Relaxed structures from a DFT study of these cases:
- the reaction La* + Cl* + CH3SH(g) → La(SCH3)* + HCl(g) at a top La atom (originally bonded to 8 Cl) on LaCl3(10-10)
- the reaction La(SCH3)* + 2 Cl* → La vacancy + LaCl2(SCH3)(g) at a top La atom (originally bonded to 8 Cl) on LaCl3(10-10)
- the reaction La* + 3 Cl* → La vacancy + LaCl3(g) at a top La atom (originally bonded to 8 Cl) on LaCl3(10-10)
- the reaction La* + 3 Cl* + CH3SH(g) → La vacancy + LaCl2(SCH3)(g) + HCl(g) at a top La atom (originally bonded to 8 Cl) on LaCl3(10-10)
- the etch reaction LaCl3(s) + CH3SH(g) → LaCl2(SCH3)(g) + HCl(g) of bulk LaCl3 (P63/m)
- a top La atom (originally bonded to 8 Cl) carrying 1 SCH3 (the surface has 1 Cl fewer) on LaCl3(10-10)

They can include metastable forms and reference structures, such as a clean host or a free molecule. Learned potentials proposed many of the starting structures, and made any amorphous part.

A slab (1 C, 71 Cl, 3 H, 24 La and 1 S atoms), relaxed in r2SCAN+rVV10 with the first 24 atoms held:
100
Lattice="14.9225 0 0 7.4612 13.1115 0 0 0 32.5" pbc="T T F"
Cl 4.605 1.092 6.001
Cl 12.065 1.092 6
Cl 4.604 5.463 6
Cl 12.065 5.463 6
Cl 12.065 9.834 6
Cl 19.526 9.833 6.001
Cl 1.692 1.092 7.381
Cl 9.152 1.092 7.381
Cl 9.153 5.463 7.381
Cl 16.614 5.463 7.381
Cl 9.153 9.833 7.381
Cl 16.614 9.833 7.381
La 3.735 3.277 7.649
La 11.196 3.277 7.649
La 11.196 7.648 7.649
La 18.657 7.647 7.649
La 11.196 12.018 7.649
La 18.657 12.018 7.649
Cl 6.613 3.278 7.957
Cl 14.074 3.277 7.956
Cl 6.613 7.648 7.957
Cl 14.074 7.648 7.956
Cl 14.074 12.018 7.957
Cl 21.535 12.018 7.956
Cl 4.499 1.092 9.486
Cl 11.958 1.092 9.483
Cl 4.497 5.462 9.484
Cl 11.959 5.463 9.484
Cl 11.96 9.833 9.485
Cl 19.419 9.833 9.484
La 7.428 1.092 9.77
La 14.889 1.093 9.769
La 7.427 5.463 9.769
La 14.889 5.462 9.768
La 7.428 9.833 9.769
La 14.89 9.833 9.77
Cl 1.935 3.279 9.968
Cl 9.396 3.278 9.972
Cl 9.396 7.646 9.967
Cl 16.857 7.648 9.972
Cl 9.397 12.018 9.971
Cl 16.856 12.018 9.971
Cl 6.286 3.277 11.387
Cl 13.742 3.279 11.381
Cl 6.281 7.645 11.381
Cl 13.747 7.648 11.387
Cl 13.748 12.018 11.387
Cl 21.212 12.019 11.379
Cl 1.176 1.107 12.468
Cl 8.633 1.091 12.477
Cl 8.626 5.468 12.473
Cl 16.087 5.458 12.473
Cl 8.638 9.819 12.467
Cl 16.094 9.835 12.477
Cl 5.52 1.094 13.883
Cl 12.974 1.094 13.877
Cl 5.516 5.464 13.89
Cl 12.976 5.462 13.889
Cl 12.981 9.831 13.884
Cl 20.436 9.831 13.876
La 7.487 3.282 14.088
La 14.937 3.273 14.084
La 14.948 7.644 14.087
La 7.476 7.653 14.084
La 7.506 12.018 14.075
La 14.95 12.019 14.088
Cl 2.955 3.279 14.376
Cl 10.41 3.288 14.376
Cl 10.416 7.646 14.376
Cl 17.871 7.637 14.375
Cl 10.431 12.018 14.371
Cl 17.888 12.018 14.393
Cl 0.852 1.096 15.902
Cl 8.285 1.091 15.904
Cl 8.296 5.471 15.904
Cl 15.757 5.455 15.903
Cl 8.313 9.83 15.902
Cl 15.746 9.834 15.905
La 3.727 1.097 16.2
La 11.164 1.099 16.22
La 3.713 5.461 16.211
La 11.174 5.464 16.211
La 11.188 9.828 16.2
La 18.624 9.826 16.219
S 20.664 12.018 16.446
Cl 5.761 3.281 16.48
Cl 13.219 3.273 16.485
Cl 13.222 7.644 16.479
Cl 5.758 7.653 16.485
Cl 13.217 12.018 16.48
Cl 2.848 3.266 17.862
Cl 10.305 3.301 17.875
Cl 17.764 7.623 17.874
Cl 10.309 7.659 17.863
Cl 10.301 12.018 17.859
Cl 17.754 12.018 17.905
C 21.424 12.01 18.1
H 7.11 11.114 18.208
H 22.06 12.887 18.204
H 20.632 12.024 18.848

A slab (1 C, 71 Cl, 3 H, 24 La and 1 S atoms), relaxed in r2SCAN+rVV10 with the first 24 atoms held:
100
Lattice="14.9225 0 0 7.4612 13.1115 0 0 0 32.5" pbc="T T F"
Cl 4.605 1.092 6.001
Cl 12.065 1.092 6
Cl 4.604 5.463 6
Cl 12.065 5.463 6
Cl 12.065 9.834 6
Cl 19.526 9.833 6.001
Cl 1.692 1.092 7.381
Cl 9.152 1.092 7.381
Cl 9.153 5.463 7.381
Cl 16.614 5.463 7.381
Cl 9.153 9.833 7.381
Cl 16.614 9.833 7.381
La 3.735 3.277 7.649
La 11.196 3.277 7.649
La 11.196 7.648 7.649
La 18.657 7.647 7.649
La 11.196 12.018 7.649
La 18.657 12.018 7.649
Cl 6.613 3.278 7.957
Cl 14.074 3.277 7.956
Cl 6.613 7.648 7.957
Cl 14.074 7.648 7.956
Cl 14.074 12.018 7.957
Cl 21.535 12.018 7.956
Cl 4.498 1.092 9.485
Cl 11.958 1.092 9.484
Cl 4.498 5.462 9.485
Cl 11.958 5.463 9.484
Cl 11.959 9.834 9.484
Cl 19.42 9.832 9.484
La 7.429 1.091 9.769
La 14.889 1.092 9.769
La 7.428 5.464 9.77
La 14.889 5.463 9.769
La 7.427 9.833 9.769
La 14.888 9.834 9.77
Cl 1.934 3.277 9.969
Cl 9.395 3.277 9.972
Cl 9.397 7.648 9.97
Cl 16.857 7.648 9.969
Cl 9.395 12.018 9.97
Cl 16.858 12.019 9.97
Cl 6.288 3.278 11.385
Cl 13.745 3.277 11.38
Cl 6.288 7.646 11.388
Cl 13.744 7.65 11.382
Cl 13.75 12.021 11.387
Cl 21.205 12.017 11.383
Cl 1.171 1.091 12.468
Cl 8.636 1.087 12.476
Cl 8.636 5.468 12.475
Cl 16.094 5.463 12.468
Cl 8.626 9.834 12.47
Cl 16.089 9.833 12.471
Cl 5.529 1.094 13.889
Cl 12.987 1.089 13.878
Cl 5.529 5.462 13.889
Cl 12.989 5.465 13.875
Cl 12.982 9.841 13.885
Cl 20.443 9.825 13.885
La 7.504 3.278 14.075
La 14.944 3.278 14.079
La 7.492 7.648 14.094
La 14.945 7.65 14.084
La 7.483 12.018 14.084
La 14.952 12.019 14.093
Cl 2.955 3.277 14.363
Cl 10.42 3.277 14.368
Cl 17.878 7.646 14.368
Cl 10.411 7.663 14.366
Cl 10.416 12.021 14.367
Cl 17.872 12.006 14.369
Cl 0.835 1.096 15.898
Cl 8.314 1.117 15.926
Cl 8.313 5.438 15.927
Cl 15.758 5.459 15.897
Cl 8.3 9.836 15.901
Cl 15.763 9.831 15.9
La 3.709 1.091 16.196
La 11.193 1.085 16.212
La 3.71 5.466 16.196
La 11.195 5.471 16.206
La 11.178 9.835 16.207
La 18.641 9.831 16.206
Cl 5.752 3.278 16.465
Cl 13.212 3.277 16.478
Cl 5.765 7.639 16.481
Cl 13.229 7.665 16.476
Cl 13.226 12.027 16.479
Cl 20.69 12.003 16.478
Cl 2.849 3.278 17.851
Cl 17.768 7.641 17.853
Cl 10.306 7.672 17.86
Cl 10.307 12.026 17.852
Cl 17.767 11.997 17.86
H 8.128 3.181 17.951
S 10.562 3.286 18.016
C 8.882 3.314 18.723
H 8.728 4.271 19.219
H 8.802 2.512 19.453

A slab (1 C, 71 Cl, 3 H, 24 La and 1 S atoms), relaxed in r2SCAN+rVV10 with the first 24 atoms held:
100
Lattice="14.9225 0 0 7.4612 13.1115 0 0 0 32.5" pbc="T T F"
Cl 4.605 1.092 6.001
Cl 12.065 1.092 6
Cl 4.604 5.463 6
Cl 12.065 5.463 6
Cl 12.065 9.834 6
Cl 19.526 9.833 6.001
Cl 1.692 1.092 7.381
Cl 9.152 1.092 7.381
Cl 9.153 5.463 7.381
Cl 16.614 5.463 7.381
Cl 9.153 9.833 7.381
Cl 16.614 9.833 7.381
La 3.735 3.277 7.649
La 11.196 3.277 7.649
La 11.196 7.648 7.649
La 18.657 7.647 7.649
La 11.196 12.018 7.649
La 18.657 12.018 7.649
Cl 6.613 3.278 7.957
Cl 14.074 3.277 7.956
Cl 6.613 7.648 7.957
Cl 14.074 7.648 7.956
Cl 14.074 12.018 7.957
Cl 21.535 12.018 7.956
Cl 4.498 1.092 9.484
Cl 11.96 1.092 9.482
Cl 4.497 5.46 9.485
Cl 11.957 5.462 9.483
Cl 11.959 9.836 9.484
Cl 19.418 9.833 9.483
La 7.429 1.092 9.781
La 14.89 1.092 9.763
La 7.428 5.455 9.774
La 14.888 5.467 9.763
La 7.427 9.828 9.763
La 14.889 9.84 9.773
Cl 1.933 3.28 9.968
Cl 9.398 3.267 9.98
Cl 9.396 7.643 9.968
Cl 16.857 7.652 9.968
Cl 9.394 12.016 9.968
Cl 16.859 12.029 9.98
Cl 6.291 3.268 11.39
Cl 13.74 3.282 11.373
Cl 6.283 7.641 11.377
Cl 13.744 7.655 11.377
Cl 13.752 12.029 11.388
Cl 21.202 12.014 11.373
Cl 1.166 1.092 12.457
Cl 8.629 1.093 12.55
Cl 8.628 5.456 12.477
Cl 16.089 5.476 12.46
Cl 8.628 9.821 12.459
Cl 16.089 9.838 12.476
Cl 5.489 1.094 13.892
Cl 12.979 1.092 13.861
Cl 5.508 5.469 13.879
Cl 12.978 5.477 13.866
Cl 12.969 9.827 13.877
Cl 20.441 9.818 13.867
La 7.476 3.279 14.128
La 14.94 3.289 14.058
La 7.482 7.636 14.077
La 14.942 7.662 14.078
La 7.479 12.008 14.058
La 14.938 12.017 14.122
Cl 2.937 3.29 14.347
Cl 10.398 12.007 14.345
Cl 10.429 3.281 14.389
Cl 10.412 7.641 14.359
Cl 17.872 7.656 14.36
Cl 17.896 12.011 14.386
Cl 0.816 1.093 15.873
Cl 8.306 5.463 15.921
Cl 15.752 5.478 15.884
Cl 8.291 9.818 15.884
Cl 15.766 9.838 15.922
S 8.339 1.085 16.001
La 3.662 1.092 16.166
La 11.241 1.09 16.212
La 3.693 5.479 16.19
La 11.193 5.468 16.194
La 11.153 9.819 16.19
La 18.656 9.829 16.196
Cl 5.714 3.317 16.461
Cl 13.258 3.3 16.452
Cl 5.756 7.641 16.471
Cl 13.218 7.656 16.471
Cl 13.171 11.985 16.459
Cl 20.722 11.996 16.454
C 7.753 1.027 17.724
H 6.689 1.236 17.758
Cl 2.814 3.268 17.831
Cl 10.272 12.026 17.83
Cl 10.409 3.312 17.904
Cl 17.764 7.649 17.853
Cl 10.306 7.65 17.852
Cl 17.875 11.986 17.906
H 7.955 0.037 18.124
H 8.283 1.789 18.29

A slab (1 C, 71 Cl, 3 H, 24 La and 1 S atoms), relaxed in r2SCAN+rVV10 with the first 24 atoms held:
100
Lattice="14.9225 0 0 7.4612 13.1115 0 0 0 32.5" pbc="T T F"
Cl 4.605 1.092 6.001
Cl 12.065 1.092 6
Cl 4.604 5.463 6
Cl 12.065 5.463 6
Cl 12.065 9.834 6
Cl 19.526 9.833 6.001
Cl 1.692 1.092 7.381
Cl 9.152 1.092 7.381
Cl 9.153 5.463 7.381
Cl 16.614 5.463 7.381
Cl 9.153 9.833 7.381
Cl 16.614 9.833 7.381
La 3.735 3.277 7.649
La 11.196 3.277 7.649
La 11.196 7.648 7.649
La 18.657 7.647 7.649
La 11.196 12.018 7.649
La 18.657 12.018 7.649
Cl 6.613 3.278 7.957
Cl 14.074 3.277 7.956
Cl 6.613 7.648 7.957
Cl 14.074 7.648 7.956
Cl 14.074 12.018 7.957
Cl 21.535 12.018 7.956
Cl 4.498 1.092 9.485
Cl 11.959 1.092 9.484
Cl 4.498 5.463 9.484
Cl 11.959 5.463 9.484
Cl 11.959 9.833 9.484
Cl 19.42 9.833 9.484
La 7.428 1.092 9.769
La 14.889 1.093 9.769
La 7.428 5.462 9.77
La 14.889 5.462 9.77
La 7.428 9.833 9.769
La 14.889 9.832 9.769
Cl 1.934 3.278 9.97
Cl 9.396 3.277 9.97
Cl 9.396 7.648 9.969
Cl 16.857 7.648 9.97
Cl 9.396 12.018 9.97
Cl 16.856 12.018 9.97
Cl 6.286 3.277 11.385
Cl 13.746 3.278 11.384
Cl 6.285 7.648 11.384
Cl 13.748 7.649 11.386
Cl 13.744 12.018 11.383
Cl 21.209 12.018 11.383
Cl 1.173 1.093 12.47
Cl 8.632 1.09 12.471
Cl 8.631 5.464 12.47
Cl 16.09 5.462 12.472
Cl 8.635 9.832 12.469
Cl 16.092 9.835 12.473
Cl 5.516 1.094 13.883
Cl 12.987 1.09 13.883
Cl 5.521 5.462 13.886
Cl 12.983 5.464 13.888
Cl 12.979 9.831 13.885
Cl 20.449 9.834 13.882
La 7.489 3.276 14.086
La 14.948 3.277 14.087
La 7.488 7.648 14.085
La 14.951 7.65 14.089
La 7.49 12.019 14.081
La 14.942 12.019 14.083
Cl 2.957 3.278 14.372
Cl 10.415 3.284 14.374
Cl 10.419 7.647 14.373
Cl 17.876 7.641 14.373
Cl 10.419 12.018 14.37
Cl 17.868 12.018 14.397
Cl 0.843 1.092 15.901
Cl 8.295 1.089 15.898
Cl 8.304 5.462 15.902
Cl 15.765 5.463 15.902
Cl 8.304 9.832 15.9
Cl 15.76 9.84 15.904
La 3.718 1.093 16.203
La 11.181 1.094 16.213
La 3.721 5.463 16.206
La 11.182 5.461 16.207
La 11.18 9.832 16.205
La 18.647 9.829 16.212
Cl 5.762 3.277 16.476
Cl 13.231 3.284 16.482
Cl 5.771 7.641 16.48
Cl 13.224 7.649 16.478
Cl 13.219 12.019 16.476
Cl 20.697 12.016 16.477
Cl 2.849 3.273 17.858
Cl 10.317 3.288 17.872
Cl 17.781 7.635 17.87
Cl 10.312 7.653 17.859
Cl 10.306 12.018 17.857
S 17.703 12.024 17.914
H 19.627 11.264 19.231
H 19.537 13.023 19.201
C 18.94 12.11 19.259
H 18.406 12.105 20.207

A molecule (1 C, 2 Cl, 3 H, 1 La and 1 S atoms), relaxed in r2SCAN+rVV10:
8
pbc="F F F"
La -0.327 1.25 1.08
Cl -2.623 0.025 1.115
Cl -0.258 3.726 1.827
S 1.325 0.552 -0.866
C 0.591 -1.118 -0.797
H 1.364 -1.849 -0.572
H 0.129 -1.36 -1.752
H -0.2 -1.226 -0.035

A molecule (1 C, 2 Cl, 3 H, 1 La and 1 S atoms), relaxed in r2SCAN+rVV10:
8
pbc="F F F"
La -1.257 0.897 0.992
Cl 0.61 1.258 2.748
Cl -2.487 -1.37 1.209
S -0.296 1.194 -1.452
C 0.694 -0.252 -0.961
H 1.753 -0.005 -0.973
H 0.489 -0.633 0.063
H 0.492 -1.089 -1.626
